First-principles data

β-Si3N4(0001) (6.0 NH2/nm², 6.0 NH/nm²), O atom (bonded to H and C; accepting an H bond from N, donating an H bond to O) of intact adsorbed hexafluoroacetylacetone (enol), surface coverage 0.67 nm⁻² / HSE06 ΔSCF on r2SCAN+rVV10 geometries (remark: not checked against measurements; at best metastable, as a reacted form is lower) / core-level O 1s binding-energy shift (relative to O bonded to H and C in gaseous Hhfac): -4.42 eV
amorphous form of InGaZnO4, hydroxyl's O at an O vacancy holding two H (charge +2) / LAK ΔSCF on r2SCAN geometries (remark: a learned potential made the glass; without the cell's charged background, about 0.2 eV higher per unit of positive charge; some sites aren't minima in HSE06; some sites include a lasting rearrangement of the glass) / O 1s core-level shift (CLS) averaged over 15 sites and referenced to the mean O binding energy in the defect-free film: 1.55 eV / O 1s core-level binding energy shift relative to the O average in the defect-free film (minimum over 15 sites): 0.61 eV / O 1s BE shift vs. the defect-free film's O mean (highest of 15 sites): 2.15 eV / site-averaged oxygen 1s core-electron binding energy shift (ΔCEBE) for the 4 sites bonded to 1 indium and 1 gallium atoms, relative to the oxygen mean in the defect-free film: 1.38 eV / mean O 1s binding energy of the 3 sites bound to 1 In, 1 Ga and 1 Zn minus that of all O atoms in the defect-free film: 1.75 eV
monoclinic ZrO2, Sn-for-Zr substitution (Sn_Zr), charge -2, atom: O with 3 Zr at 2.11 to 2.19 Å and 1 Sn at 2.60 Å, 2.6 Å from the defect / HSE06 ΔSCF on r2SCAN geometries (remark: such values missed their lab check) / O 1s XPS chemical shift vs. the equivalent site in the defect-free crystal: -0.98 eV / O 1s core-level shift with respect to the site-averaged pristine bulk value: -0.73 eV
amorphous In-Ga-Zn-O (In:Ga:Zn = 1:3:2), O atom (neighbours Ga at 1.81 Å (which has 4 O), Zn at 1.98 Å (4 O), Ga at 2.04 Å (5 O); 2.53 Å from the defect) at interstitial H (charge -1; as H on metal; nearest metals Zn at 1.7 Å, Zn at 1.7 Å, Zn at 2.4 Å, Zn at 3.1 Å and In at 3.1 Å) / HSE06 ΔSCF on r2SCAN geometries (remark: not checked against measurements; a learned potential made the glass; usually not the lowest form at this charge; without the cell's charged background, about 0.2 eV higher per unit of positive charge) / XPS chemical shift ΔEb of the O 1s level relative to its mean in the defect-free film: -0.05 eV
Si4O5N2/Si(001) interface, O atom (bonded to 2 Si at 1.59 to 1.63 Å with an angle of 154°; 2.6 Å from the defect's centre; 0.4 Å into the amorphous Si4O5N2 from the interface) at interstitial H (charge +1; 1.0 Å into the Si from the interface) in a stack / r2SCAN ΔSCF on HSE06 geometries (remark: atoms' shifts narrowly missed their lab check; one small model of the interface) / defect-induced shift in the O 1s binding energy of the same atom: 0.89 eV
diamond cubic Si (space group Fd-3m), O substitutional (O_Si), charge 0, atom: O with 2 Si at 1.69 Å, part of the defect / r2SCAN ΔSCF (remark: such values missed their lab check; one k-point can split like atoms by about 0.3 eV) / ΔEB(O 1s) relative to O_i (q = 0): 0.17 eV / O 1s BE shift due to initial-state effects, relative to the O_i defect at q = 0: 0.56 eV / final-state component of the O 1s CLS (vs. O_i with q = 0): -0.39 eV
amorphous In-Ga-Zn-O (In:Ga:Zn = 1:4:1), O atom (of those within 4 Å) whose 1s level changes most at interstitial H (charge -1) / LAK ΔSCF on r2SCAN geometries (remark: not checked against measurements; a learned potential made the glass; without the cell's charged background, about 0.2 eV higher per unit of positive charge; some sites include a lasting rearrangement of the glass; most sites probably have a lower form) / O 1s core-level shift (CLS) averaged over 8 sites and referenced to the mean O binding energy in the defect-free film: -0.52 eV / O 1s core-level binding energy shift relative to the O average in the defect-free film (minimum over 8 sites): -1.07 eV / O 1s BE shift vs. the defect-free film's O mean (highest of 8 sites): 0.28 eV
o-phase Hf0.5Zr0.5O2 MIM stack (TiN(111) electrodes, O excess of 5.6 atoms nm⁻²), O atom (bonded to 1 Hf at 2.03 Å and 3 Ti at 2.12 to 2.15 Å; 3.1 Å from the defect's centre; 1.2 Å outside the electrode's outer plane that the polarization points towards) at Al on Hf's site (3.1 Å into the orthorhombic Hf0.5Zr0.5O2 from the electrode's outer plane that the polarization points towards) in a stack / PBEsol ΔSCF on r2SCAN geometries (remark: atoms' shifts narrowly missed their lab check; one small model of the interface; the oxide has a head-to-head domain wall) / defect-induced shift in the O 1s binding energy of the same atom: -0.46 eV / O 1s initial-state shift referenced to the same atom without the defect: -0.57 eV / O 1s ΔBE, final-state part (with defect minus without, same atom): 0.11 eV